{"formula": "ScBiS2", "sg": "C2/c", "xc": "r2SCAN, from the optical spectrum", "conduction-electron plasma energy [eV]": 4.18}
{"formula": "ScTlSe2", "sg": "R-3m", "case": "temperature: 900, bands: hse06, carriers: electrons, doping: 19", "xc": "strained cells' stresses (r2SCAN)", "longitudinal modulus used as AMSET input [GPa]": 86}
{"formula": "Bi2Rh3Y(0001)", "sg": "P6/mmm", "xc": "r2SCAN+rVV10", "workfunction [eV]": 4.12}
{"formula": "YKTe2", "sg": "R-3m", "xc": "r2SCAN, without spin-orbit coupling", "effective mass of electrons [m0]": 0.53}
{"formula": "ReW2B6", "sg": "Cmcm", "xc": "r²SCAN", "ρ_calc [g/cm³]": 12.20, "E_hull (compound itself excluded from the hull) [meV/atom]": 4, "cohesive energy [eV per atom]": 7.13, "Fermi-level density of states [per eV per atom]": 0.25}
{"formula": "Zr4N4SeBr2", "sg": "R-3m", "xc": "r2SCAN+D4", "theoretical minimum vertical gap between the valence and conduction bands [eV]": 2.06}
{"formula": "AlGa2Nb(101)", "sg": "I4/mmm", "xc": "r²SCAN", "E_surf [J m-2]": 1.67}
{"formula": "Hf7PtBa4Ra4O24", "sg": "P-43m", "xc": "r2SCAN+rVV10", "V/N [A^3/atom]": 14.5}
{"formula": "Rh5Ga3O12", "sg": "P1", "case": "temperature: 300", "xc": "r²SCAN", "c-axis κ_lat at 300 K from first-principles Boltzmann transport (r²SCAN) [W/mK]": 17.79}
{"formula": "Cd2PI", "sg": "I-42d", "xc": "DD-r2SCANH with spin-orbit coupling", "difference between the lowest direct and fundamental band gaps (E_dir − Eg) in DD-r2SCANH [eV]": 0.00}
{"formula": "Hf2O3", "sg": "P-4m2", "case": "(101) surface", "xc": "r²SCAN", "E_surf [J m-2]": 1.61}
{"formula": "AlBeSr2", "sg": "R3m", "xc": "DFT-LDA", "E_f [eV per atom]": 0.06}
{"formula": "Ti4V2O11", "sg": "P-1", "case": "temperature: 300", "xc": "Boltzmann equation in r2SCAN+U", "mean relative phonon linewidth at 300 K (r2SCAN+U) [%]": 3.6, "relative coherence contribution to the lattice thermal conductivity at 300 K (r2SCAN+U) [%]": 27}
{"formula": "Ti3ZrPb2Ca2O12", "sg": "P1", "xc": "r2SCANh", "E_f [eV per atom]": -3.01}
{"formula": "Ca3As2O6(010)", "sg": "P-1", "xc": "r²SCAN", "E_surf [J m-2]": 0.38}
{"formula": "Rh2SrSi2", "sg": "I4/mmm", "xc": "r2SCAN, with independent particles", "thin-film extinction coefficient (k) at λ = 365 nm": 2.51, "365 nm refractive index (RI) of the film": 2.13}
{"formula": "Mo7Sm7O30", "sg": "P-1", "xc": "r2SCAN+U", "remark": "4f moments left out; the magnetic order is undecided", "total magnetic moment per atom [μ_B/atom]": 0.07}
{"formula": "Hf3LiN4", "sg": "Pm-3m", "xc": "r²SCAN", "minimum plasma energy over polarizations [eV]": 5.38, "principal plasma energy ratio ħω_p,mid/ħω_p,max": 1, "solar absorptivity of a planar surface [%]": 46, "T_vis (daylight, 10 nm thick film) [%]": 91, "−Re(ε)/Im(ε) at a wavelength of 633 nm": 0.00, "optical reflectivity at a wavelength of 633 nm [%]": 3}
{"formula": "Ga4HgP4Se", "sg": "R3m", "xc": "r²SCAN", "total magnetic moment per atom [μ_B/atom]": 0.00}
{"formula": "Mo2Rb3N5(10-11)", "sg": "R-3c", "xc": "r²SCAN", "E_surf [J m-2]": 0.73}
{"formula": "CaIn3F8", "sg": "Pm-3m", "xc": "r2SCAN+rVV10", "ρ_calc [g/cm³]": 5.26, "E_hull (compound itself excluded from the hull) [meV/atom]": 219, "cohesive energy [eV per atom]": 4.19, "Fermi-level density of states [per eV per atom]": 0.37}
{"formula": "YRh2Si2", "sg": "I4/mmm", "xc": "r²SCAN", "smallest principal value of the phonon-limited resistivity tensor at 300 K [μΩ cm]": 12.05, "ρ_max/ρ_min over crystal directions": 2.16, "electrical resistivity due to phonon scattering at 77 K, calculated with Ziman's formula and the r2SCAN functional [μΩ cm]": 2.19, "phonon-limited temperature coefficient of resistivity α (r2SCAN, 300 K) [% per K]": 0.395, "Drude relaxation time at 300 K (r2SCAN) [fs]": 14.0, "unscreened plasma frequency ωp from the r²SCAN functional [eV]": 4.31}
{"formula": "CdTlKSe3", "sg": "Cc", "case": "temperature: 300", "xc": "r2SCAN+rVV10", "max. principal κL (300 K, BTE, r2SCAN) [W/mK]": 0.63, "isotropic average of the lattice thermal conductivity tensor at 300 K without isotopic disorder (phonon Boltzmann equation, r2SCAN meta-GGA) [W/mK]": 0.51, "relative weight of four-phonon processes in the scattering of heat-conducting phonons at 300 K (r2SCAN Boltzmann transport) [%]": 15.9, "κ-weighted median phonon MFP (r2SCAN, BTE, 300 K) [nm]": 22.3, "a-axis lattice thermal conductivity at 300 K (r2SCAN, phonon BTE) [W/mK]": 0.62, "phonon thermal conductivity along b at 300 K from r²SCAN Boltzmann transport calculations [W/mK]": 0.63}
{"formula": "HfCeSr2O6", "sg": "P21/c", "case": "temperature: 300", "xc": "HSE", "lattice thermal conductivity along the c axis at 300 K (BTE, HSE06) [W/mK]": 3.25}